Calculated properties

We ran r2SCAN+rVV10 on Pd2KRb3As2 [#6] and found that its calculated E_g is 0.0 eV.
When spinel FeLu2S4 is calculated with HSE06 hybrid DFT, the calculated E_g is 2.0 eV.
We ran HSE06 hybrid DFT on GdCuO2 [P63/mmc] and found that its calculated E_g is 3.9 eV.
We ran r2SCAN meta-GGA on TiHf2N3 [#71] and found that its calculated E_g is 0.0 eV.
We ran HSE06 hybrid DFT on YbLaO3 perovskite and found that its calculated E_g is 5.0 eV.
We ran r2SCAN meta-GGA on Zn2Ni9Co [#123] and found that its calculated E_g is 0.0 eV.
When NaMg2AlF8 [Cmmm] is calculated with HSE06 hybrid DFT, the calculated E_g is 9.3 eV.
We ran HSE06 hybrid DFT on MnCoO3 [#148] and found that its calculated E_g is 2.3 eV.
We ran HSE06 hybrid DFT on CsTlBr2 [R-3m] and found that its calculated E_g is 4.0 eV.
When InTiVI6 [C2] is calculated with r2SCAN+U+rVV10, the calculated E_g is 0.8 eV.
When C11H8Br2 [#2] is calculated with r2SCAN+rVV10, the calculated E_g is 2.5 eV.
We ran HSE06 hybrid DFT on Cr3Ca3N5 [#2] and found that its calculated E_g is 0.4 eV.
We ran HSE06 hybrid DFT on Tb3Si2O6Cl5 [#12] (remark: 4f levels left out) and found that its calculated E_g is 6.2 eV.
We ran HSE06 hybrid DFT on WBaS4 [#88] and found that its calculated E_g is 2.3 eV.
When In5Ag4 [#12] is calculated with r2SCAN meta-GGA, the calculated E_g is 0.0 eV.
We ran GW (G0W0 from r2SCAN) on BeMgSe2 [#122] and found that its calculated E_g is 4.5 eV.